{"compound": "reconstructed, F-bearing fluorinated monoclinic HfO2(-111) surface with 1.5 HF adsorbed per nm²", "system": "A = 1.31 nm² per surface cell", "method": "r²SCAN+rVV10", "remark": "a rebuilt layer, which a real surface needn't reach; from a provisional projection", "mean back-bond ICOHP before the modification step for surface hafnium that takes up 1 added F (only bonds to fluorine and oxygen that remain intact) [eV]": -4.18, "average ICOHP of intact back bonds to F and O after modification, for surface Hf bonded to 1 added F [eV]": -4.03}